Calculated properties

InGaZnO4 (amorphous, low density, 5.24 g/cm³), O atom (bonded to 1 In and 2 Ga; 3.95 Å from the defect) at interstitial H (charge -1; as H on metal; nearest metals In at 1.8 Å, Zn at 2.7 Å, Zn at 2.7 Å, Ga at 2.9 Å and Ga at 3.3 Å) by LAK on r²SCAN geometries (remark: such values missed their lab check; a learned potential made the glass; usually not the lowest form at this charge) => quadrupole coupling C_Q of ¹⁷O 4.97 MHz